DFT results

| Compound | Case | Method | Remark | Enthalpy relative to the separated reactants at 298 K [kJ/mol] |
|---|---|---|---|---|
| reactant-side complex (gas-phase oxidative addition, Ru(CH2CHCHCH2)(CO)2 + HBr → RuH(CH2CHCHCH2)Br(CO)2) | spin singlet | r2SCAN-D4//ωB97X-D3(BJ) | not checked against measurements | -47.1 |